Computed values

Task: estimate the PBEsol ΔSCF on r2SCAN+rVV10 geometries result for a Cl atom (bonded to 3 Zn of the surface) of reacted SiCl4 (split into Cl3Si (on S and Zn) and Cl (on Zn)) on bare zinc-blende ZnS(110) (coverage 0.82 per nm²) (remark: not checked against measurements; other products may be lower).
Answer: ΔBE(Cl 2p3/2) vs. Cl bonded to Si in SiCl4(g) -2.05 eV

Task: estimate the LAK on r2SCAN geometries result for an O atom (bonded to 2 Ga and 1 Zn; 2.33 Å from the defect) at an O vacancy (charge +2; the missing O was bonded to 3 Ga; nearest metals Ga at 1.7 Å, Ga at 1.9 Å, Ga at 2.5 Å, Ga at 3.3 Å and Zn at 3.3 Å) in amorphous ternary oxide containing gallium and zinc in a mole ratio of 2 to 1 (remark: such values missed their lab check; a learned potential made the glass; includes a lasting rearrangement of the glass).
Answer: oxygen-17 quadrupolar coupling C_Q -4.10 MHz

Task: estimate the PBE0-D3(BJ) on r2SCAN+rVV10 geometries result for one H2O molecule in glassy ZnSnO3 (remark: not checked against measurements; a learned potential made the glass; for the intact gas, which may also react with the glass; may be too low, as a cell with no path isn't counted; in some cells the energy may include a settling of the glass, or a lower site may be missing).
Answer: barrier to diffusion (highest point of the easiest path through the glass, relative to the lowest site, median from one cell) 2.96 eV

Task: estimate the PBEsol result for interstitial P in cubic scandium sesquioxide (minimum-energy geometry along the jump path) (remark: a rival form or path lies close; not checked against measurements).
Answer: lowest principal value of the defect elastic dipole, q = -1, Fermi energy at the valence-band maximum (expansion positive) 7.1 eV, median eigenvalue of P_ij for q = -1 and E_F = E_v (positive = lattice expansion) 17.8 eV and largest principal elastic dipole component, q = -1, Fermi level referenced to and set at the VBM (positive sign for lattice dilation) 31.6 eV

Q: What does ωB97M-V/SMD//B3LYP-D4 with no outer waters give for aqueous [Ni(NH3)2(H2O)4]³⁺ (octahedral, doublet)?
A: The IAO charge on Ni is 1.53 e, the mean q_IAO per NH₃ ligand is 0.41 e, the average net charge per water ligand from IAO population analysis is 0.16 e, the partial charge on the most positive H atom from intrinsic atomic orbital analysis is 0.457 e and the unpaired spin population on the Ni atom is 0.94.

Task: estimate the detailed balance with unit sticking on r2SCAN+rVV10//rev-vdW-DF2 result for cyclo[CH2CH2CH2CH2CH2CH2CH2CH2]* on Ir(100) (remark: the same calculation in rev-vdW-DF2 missed its lab check on binding energies).
Answer: log10 k_des (s⁻¹) at 200 °C 4.6, log10 k_des (s⁻¹) at 300 °C 6.6 and log10 k_des (s⁻¹) at 400 °C 8.0

Q: What does HISS give for V_O in amorphous In-Sc-O (In:Sc = 5:1 at. ratio) (mean across sites, E_F at CBM, reservoir ½O2) (remark: a learned potential made the glass; not checked against measurements; at some sites another trap is over 1 eV lower)?
A: The formation energy in charge state 0 is 4.08 eV.

Task: estimate the r2SCAN on HSE06 geometries result for the complex formed by Hf incorporated on the Zr sublattice and Ge incorporated on the Zr sublattice in baddeleyite (zirconium(IV) oxide) (charge -1, spin 1/2, about C1 symmetry, nucleus: O with 3 Zr at 2.08 to 2.19 Å, 2.57 Å from the atom with the most spin) (remark: this charge is never the stable one; in a test radical the isotropic part was over 25% off the all-electron value).
Answer: isotropic ¹⁷O hyperfine constant A_iso -34.0 MHz and axial component of the ¹⁷O hyperfine tensor, (A∥ − A_iso)/2 -4.98 MHz

Task: estimate the G0W0@ωB97X-D3(BJ)//ωB97X-D3(BJ) result for gaseous Pt(CO)2(NMe3) (name: dicarbonyl(trimethylamine)platinum) (remark: not checked against measurements).
Answer: binding energy of the occupied level numbered 13 from the HOMO, degenerate sets counted once 16.8 eV, binding energy of the occupied level numbered 14 from the HOMO, degenerate sets counted once 17.1 eV, binding energy of the occupied level numbered 15 from the HOMO, degenerate sets counted once 18.3 eV, binding energy of the occupied level numbered 16 from the HOMO, degenerate sets counted once 18.6 eV, binding energy of the occupied level numbered 17 from the HOMO, degenerate sets counted once 20.6 eV and binding energy of the occupied level numbered 18 from the HOMO, degenerate sets counted once 23.7 eV

Task: estimate the RPBE-D3//r2SCAN+rVV10 result for Sn(NMe2)4 adsorbed on fluorinated rutile SnO2(110), with 4.7 terminal F and 4.7 bridging F per nm² (coverage 0.78 per nm², reacted: its Sn on 2 F, rearranged, and in the adsorbate 1 Sn-N bond opened and 1 N-N bond formed) (remark: not checked against measurements; electrons probably enter the slab's conduction band, so it's sensitive to the cell and method; depends on the slab's thickness; other products may be lower).
Answer: E_ads for reactive adsorption from the gas phase (negative if exothermic) -2.44 eV

Q: What does ωB97X-D3(BJ) give for the gas-phase protolysis Sn(CH3O)2Cl2 + CH3OH → Sn(CH3O)3Cl + HCl?
A: The d(Sn-Cl) for the reacting bond of reactant 1 is 2.30 angstrom, the Mayer bond order in reactant 1 of the Sn–Cl bond involved in the reaction is 1.00, the Sn Hirshfeld charge (first reactant) is 0.69 e, the d(H–O) of the reacting bond in the second reactant is 0.96 angstrom and the second-reactant Mayer bond order for the H–O bond that undergoes reaction is 0.98.

Task: estimate the r²SCAN result for an O atom (bonded to 3 In and 1 Ga at 2.00 to 2.17 Å) in amorphous ternary oxide containing indium and gallium in a mole ratio of 2 to 1 (quenched, defect-free, sample ID 5) (remark: such values missed their lab check; a learned potential made the glass; the sign means little, as η is near 1).
Answer: oxygen-17 quadrupolar coupling C_Q 2.16 MHz and asymmetry parameter η of the electric field gradient tensor 0.91